Formula & Space group & Case & Theory & Remark & Result \\
\hline
α-Bi$_2$Se$_3$ & - & Bi-site Ir & DD-RSH-CAM & this method missed its lab check & only stable charge state 0.00 e \\
free-standing GeO$_{2}$ in the rutile structure (P42/mnm, (110) slab, thickness = 4 cation layers) & - & 2×1 cell, with 2 HCl taken up on each face per 36 Å² cell & one-shot HSE06 on r2SCAN+rVV10 orbitals and geometries & this method missed its lab check; sensitive to the arrangement of H; the k-mesh can miss a band edge & bulk-referenced ionization potential (average of the two surfaces) 8.77 eV \\
aminated m-HfO$_{2}$(001) (3.8 μ-NH$_{2}$ nm⁻², 3.8 μ-OH nm⁻²) & - & surface Hf atom (bonded to 5 O, and to O of the adsorbate; 1.2 Å below the adsorbate-free surface's top heavy atom) beside reacted O3 (split into HO2 (with H from the slab, on Hf) and H2NO (with NH2 from the slab, with no bond to the surface)), coverage 0.95 per nm² & r2SCAN+rVV10 & the surface is metastable, as it has a lower form; other products may be lower & smallest bonded Hf–O distance 1.96 Å; longest Hf–O bond length 2.34 Å; r(Hf_surf–O_ads) 2.28 Å \\
fluorine-passivated Si(100)-2×1 surface with one fluorine atom on each dimer atom & - & etch step (*Si)2CF2 → the surface without it + CF2(g) (CF2 leaving; once the site has reacted with 1 F2; C in place of the reacting Si atom), 1.18 nm² cell & r2SCAN+rVV10 & - & ΔZPE (separated products minus reactants) -0.11 eV \\
Si-terminated ZrSi$_{2}$(021) slab with one S atom substituted for Si in its uppermost atomic plane & - & axes c < a < b & rev-vdW-DF2 & this method missed its lab check on pure metals & substitution energy of S for Si (S referenced to gas-phase H$_{2}$S minus H$_{2}$, Si to solid Si) -1.81 eV; energy of the impurity at this site relative to the same kind of site 5.6 Å deep (negative means more stable here) -1.75 eV \\
amorphous ZrSiO4 & - & one H2 molecule, at one cell's lowest site, centred 2.33 Å from the nearest atom of the undisturbed glass, closest contact H to O 2.07 Å, at rest & r2SCAN+rVV10 & a learned potential made the glass & ω$_{harm}$ of the guest (highest mode, fixed host) 4230 cm^-1; 2nd highest harmonic vibrational wavenumber of the guest in the rigid glass 650 cm^-1; ω$_{harm}$ of the guest (3rd highest mode, fixed host) 580 cm^-1; harmonic wavenumber ν̃ of the 4th highest guest mode in a rigid glass matrix 390 cm^-1; harmonic wavenumber ν̃ of the 5th highest guest mode in a rigid glass matrix 320 cm^-1; harmonic wavenumber ν̃ of the 6th highest guest mode in a rigid glass matrix 170 cm^-1 \\
Ge–Ge bond cleavage by water in the Ge cluster model Ge(OH)$_{2}$F-GeH$_{3}$ in the aqueous phase & - & 3 further explicit waters, in pure water, associative path & ωB97M-V/SMD//B3LYP-D4 & this method missed its lab check; in ωB97M-V/SMD it lies below a neighboring minimum, so is no barrier from that side & G(TS3, H transfer) − G(isolated reactants) at 25 °C 158.3 kJ mol⁻¹ \\
Co at the coincidence interface of Mo(110) with TiN(001) & - & one solute atom per 0.84 nm², matched at 12:10 surface cells, rotated by 26.2°, TiN strained by -1.9% and -4.1% & RPBE & the same calculation in r2SCAN missed its lab check; an idealized interface, with no sites tried inside the TiN; the fracture surfaces are metastable & Rice-Wang change in cleavage work per impurity atom (negative when embrittling), impurity left on the Mo side of the cleaved interface -0.24 eV \\
dissociation of Ta(CH$_{3}$O)$_{2}$(NH$_{3}$)* into Ta(CH$_{3}$O)$_{2}$(NH$_{2}$)* and H* on N-terminated ε-TaN(10$\bar{1}$1) & - & - & harmonic transition-state theory on rev-vdW-DF2 & this method missed its lab check on barriers & log10 k$_{f}$(200 °C) in s⁻¹ 7.3; log10 k$_{f}$(300 °C) in s⁻¹ 8.2; log10 k$_{f}$(400 °C) in s⁻¹ 8.9; 300 °C reverse rate constant per site at unit coverages, log10(k/s⁻¹) -4.2 \\
LaF$_{3}$ (0001) & - & ligand transfer F* + Al(CH3)2(OCH3) → OCH3* + AlF(CH3)2, which hands OCH3 to a top La atom (originally bonded to 9 F), 1.33 nm² cell & ωB97M-V//r2SCAN+rVV10 & not checked against measurements; other bonds change too & reaction energy at infinite separation of both reactants and products -0.07 eV; energy of the adsorbed products relative to the separated reactants, before desorption -2.06 eV; E$_{des}$(product) 1.99 eV \\
ordered Hf$_{0.5}$Zr$_{0.5}$O$_{2}$ & Pc & (Ga$_{Hf}$–H$_{i}$) defect complex, polar orthorhombic phase, Hf and Zr in alternate (001) planes, charge -1, spin 1/2, about C1 symmetry, nucleus: Zr with 7 O at 2.03 to 2.28 Å, 3.28 Å from the atom with the most spin & PBEsol on HSE06 geometries & this charge is never the stable one & quadrupole interaction constant eQV_zz/h for zirconium-91 -23.0 MHz; spin density integrated over the atom's Voronoi cell 0.005 electrons \\
fluorine interstitial (F_i) in a-In-Ga-Zn-O with In:Ga:Zn = 1:1:4 & - & mean over sites & r2SCAN + transition-state theory & a learned potential made the glass; not checked against measurements; a lower hop is often missed; one hop doesn't show how mobile it is & log10 of the F hopping rate in s⁻¹ over the lowest barrier, charge state -1, at 100 °C 2.0; log10 of the F hopping rate in s⁻¹ over the lowest barrier, charge state -1, at 250 °C 5.0; log10 of the F hopping rate in s⁻¹ over the lowest barrier, charge state -1, at 400 °C 6.7 \\